Calculated properties

Formula; Symmetry; System; Theory; Remark; Electron affinity [eV]; observed
MgZrN₂ (110); I4₁/amd; 4.7 Å film; LDA; -; 3.9; -
SrLaAgSTe₂ (010); Cmcm; 21.6 Å film; PBEsol; -; 2.8; -
RbICl (100); P1̄; 13.7 Å film; r²SCAN; -; 3.4; -
perovskite SrHfS₃ (100); Pnma; 3.5 Å film; r²SCAN; -; 4.4; -
SnPS3; -; sheet; SCAN; -; 4.0; -
Pb₂SSe (110); I4₁/amd; 8.5 Å film; LDA; -; 3.8; -
HfSnPtSe₆; -; nanosheet; mTASK; -; 4.3; -
2H-SnS₂; -; nanosheet, 5 layers; rev-vdW-DF2; -; 5.5; SnS2 (P-3m1): electron affinity 4.16 eV (single crystal, 300 K, slight surface contamination, possible band bending, XPS and IPES)
Al₂O₃ (001); P2₁/c; 10.1 Å film; PBEsol; -; 5.0; Al2O3 (phase not stated): electron affinity 1 eV
Li₄BaBi₂ (112̄0); R3̄m; 12.1 Å film; r²SCAN; -; 2.9; -
RbLiWO4; I-4; (100) surface, 11.5 Å film; HSE06; -; 1.6; -
Na₃VBr₆ (100); C2; 6.7 Å film; r²SCAN+D3(BJ); doubtful: the cells may differ in a second way, such as a distortion that only some of them made, so their differences needn't come from the stated change; 5.1; -
ZnCN₂ (110); I4̄2d; 9.3 Å film; r²SCAN+D3(BJ); -; 2.7; -
Pb3S2Se; Immm; (100) surface, 8.4 Å film; r²SCAN+SOC; -; 3.7; -
Al₅PAsSb₃ (112̄0); R3m; 6.3 Å film; LDA; -; 5.0; -
Mg2CdZnSe4; Cm; (010) surface, 10.4 Å film; r²SCAN; -; 3.6; -